Calculated properties

r²SCAN predicts that the Ag2CuSbS4 (101) surface (space group I-42m) has a surface energy of 0.32 J/m2. r2SCAN+rVV10 predicts that the (100) surface of SrIn2S4 (space group Pnma) has a surface energy of 0.77 J/m2. r²SCAN predicts that the (010) face of huttonite (thorium orthosilicate) has a surface energy of 0.91 J/m2. r²SCAN gives the Ti4GaN2 (20-23) surface (space group P63/mmc) a surface energy of 2.15 J/m2. PBEsol predicts that the (010) surface of FeAl3Si2 (space group Pbcn) (no spin) has a surface energy of 1.66 J/m2. r²SCAN gives the NbNiB (111) surface (space group Cmcm) (NM calculation) a surface energy of 2.67 J/m2. r²SCAN predicts that the (10-11) surface of Ni3RhGa4 (space group R3) (no spin) has a surface energy of 1.44 J/m2. r²SCAN predicts that the Lu3Fe7Co2 (01-15) surface (space group R-3m) has a surface energy of 1.99 J/m2. r²SCAN predicts that the SrPt5 (11-20) surface (space group P6/mmm) has a surface energy of 1.66 J/m2. r²SCAN gives the La3Co2Ga3 (100) surface (space group C2/m) (NM calculation) a surface energy of 0.74 J/m2. r²SCAN predicts that the ZrTi2 (11-20) surface (space group P6/mmm) has a surface energy of 1.95 J/m2. r²SCAN predicts that the (111) surface of Na3Pd (space group Fm-3m) has a surface energy of 0.29 J/m2. r²SCAN predicts that the Hf2TiN (10-10) surface (space group P63/mmc) has a surface energy of 1.90 J/m2. r²SCAN gives the YRhZn2 (170) surface (space group Cmcm) a surface energy of 1.26 J/m2. r²SCAN gives the (11-1) surface of Sc4V23PtGe24 (space group C2) a surface energy of 1.73 J/m2. r²SCAN predicts that the (10-14) surface of ZrTaC2 (space group R-3m) has a surface energy of 1.67 J/m2.